Simulation summary

We ran r²SCAN on rhombohedral VFe₄Co₃ in R3̄m, #166 and found that its mass density is 8.03 g/cm^3, its E_compound − E_competing phases is 67 meV atom⁻¹, its energy of cohesion is 4.82 eV per atom and its density of states at the Fermi level is 0.44 per eV per atom.
When BaGe2O5 in Cmce is calculated with HSE, the total magnetic moment per atom is 0.0 Bohr magnetons per atom.
When tetragonal NaLiSnWN₄ in I4̄, #82 is calculated with r2SCAN+rVV10, the V/N is 14 Å^3/atom.
When monoclinic Cu₂Ta₄O₁₁ in C2/c, #15 is calculated with the study of doping limits (r2SCAN, against HSE06's band edges), the p-type doping limit above the VBM is 0.60 eV, the n-type Fermi-level limit below EC is 2.02 eV and the lesser of the p-type doping limit above EV and the n-type doping limit below EC is 0.60 eV.
When the (112̄0) surface plane of trigonal Hf₂Ru in P3̄m1, #164 is calculated with GGA-PBEsol, the surface energy σ is 1.9 J/m².
We ran r²SCAN on hexagonal MgFe₁₂Sn₁₂ in P6/mmm, #191 (remark: the magnetic order is undecided) and found that its largest local moment is 2.70 Bohr magnetons, its spontaneous magnetization is 0.78 T, its spin polarization ratio at the Fermi energy (absolute value) is 12 % and its ferromagnetic stabilization energy relative to the lowest competing magnetic order is 0.5 meV per magnetic atom.
When orthorhombic InAl₂P₃ in Cmc2₁, #36 is calculated with r²SCAN, the mass density is 3.28 g/cm^3, the E_compound − E_competing phases is 3 meV atom⁻¹ and the energy of cohesion is 3.92 eV per atom.
When Na3In2(PO4)3 in C2/c is calculated with r²SCAN, the compression modulus is 89 GPa.
We ran G0W0 with the Bethe-Salpeter equation (from r2SCAN) on Dy4O5S in P-3m1 (remark: estimated for the indirect exciton, with the direct one at 4.80 eV; 4f levels left out) and found that its calculated optical band gap (G0W0-BSE) is 4.68 eV.
When L21 Ru₂TaGa is calculated with HSE, the calculated band gap is 0.3 eV.
When Cu2SiSe3 in Cc is calculated with r2SCAN+rVV10, the V/N is 20 Å^3/atom.
When Ti3Mo2Au3C4 in P-3m1 is calculated with r²SCAN, the E_form is -0.5 eV per atom.
When the (0001) surface plane of trigonal TaW₃N₆ in P3̄1m, #162 is calculated with r²SCAN, the vacuum work function is 7.2 eV.
When Li2TaNbO4 in Pm is calculated with r2SCAN+rVV10, the compression modulus is 148 GPa.
We ran r²SCAN on the (201) surface of KCuSe2 in P4/mbm and found that its surface energy σ is 0.2 J/m².
We ran r²SCAN on KBa3Cu8S8 in C2/m and found that its mass density is 5.30 g/cm^3, its E_compound − E_competing phases is 8 meV atom⁻¹, its energy of cohesion is 4.11 eV per atom and its density of states at the Fermi level is 0.47 per eV per atom.